ScAl₅N₆ (No. 146); DFT-LDA; lattice parameter a: 5.503 Å; c-axis lattice parameter: 14.78 Å; ρ: 3.391 g/cm3; average distance from each atom to its closest neighbor: 1.894 Å; minimum first-shell coordination distance d_min of N: 1.857 Å; d_max from N to its first coordination shell: 2.066 Å
HgPbSSe (No. 156); GGA-PBE; computed VBM–CBM gap: 0.22 eV